DFT results

Crystal & Space group & System & Method & Remark & Result \\
\hline
ordered Mg0.75Cd0.25O & P4/mmm & Mg-site Fe (site 2 of 2), doped at 1 in 12, biaxially strained by -2% in the (001) plane & PBEsol0 & doubtful & calculated widest gap near the Fermi level 2.749 eV \\
ordered In0.8Ga0.2P (100) surface & Imm2 & 8.2 Å thick layer & DFT-PBEsol & - & electron affinity 4.0 eV \\
ThWB4 (thorium tungsten boride) & Cmmm & (010) face, 9.6 Å thick layer & DFT-PBEsol & - & density of states within about 0.2 eV of the Fermi level 0.425 states/eV per atom \\
Li2HCl (10-10) surface & R-3m & 5.8 Å thick layer & DFT-r2SCAN & - & electron affinity 1.3 eV \\